First-principles data

Crystal & Symmetry & Theory & K_0 [GPa] \\
\hline
Ta5Se2 & #139 & r2SCAN+D4 & 81 \\
W2Te2SeS & #4 & r2SCAN+rVV10 & 46 \\
Ti6InGa & #225 & r²SCAN & 109 \\
Hf4Ni2O & Fd-3m & r²SCAN & 166 \\
TiNbN2 & #166 & r²SCAN & 311 \\
Ti2VOs3 & #164 & r²SCAN & 276 \\
NdPt4In & #216 & r²SCAN & 170 \\
MoO3 (molybdic oxide) & #198 & r2SCAN+U & 69 \\
Er2ScNi2 & #148 & r²SCAN & 74 \\
NiTi11O24 & #71 & r2SCAN+U & 233 \\
Zr4Co7Ga & #38 & r²SCAN & 153 \\
Bi12Te17 & #12 & r2SCAN+rVV10 & 12 \\
Pd2Cu8AgAu13 & #99 & r²SCAN & 155 \\
Li3Pd2H3 & #139 & r²SCAN & 51 \\
CaCdO2 & #227 & r2SCAN+rVV10 & 136 \\
Rb3BiS3 & #198 & r²SCAN & 15 \\
TlBO3 & #167 & r²SCAN & 143 \\
Cd4Ge3SiP8 & #81 & r²SCAN & 76 \\
CdZn3As4O14 & #4 & r²SCAN & 103 \\
Cr4C3N & #42 & r²SCAN & 370 \\
Sr23O22(O2)2 & #123 & r²SCAN & 84 \\
RaSc8As4Se6 & #10 & r²SCAN & 64 \\
ScSb5O14 & #2 & r²SCAN & 161 \\
Zr2Fe3Co & R-3m & r²SCAN & 140 \\
Zr2VCo2IrGeBi2 & #44 & r²SCAN & 142 \\
anosovite-type tritantalum pentanitride & - & r²SCAN & 259 \\
Pb2ThO4 & #129 & r2SCAN+U & 40 \\
Ca7Mn8BTe8O48 & P1 & r2SCAN+U & 101 \\
EuHg7P16 & #187 & r2SCAN+rVV10 & 34 \\
Al17O21N3 & #8 & r2SCAN+rVV10 & 225 \\
Pt3Sn & #194 & r²SCAN & 221 \\
Rb3Tl4I7 & #146 & r²SCAN & 14 \\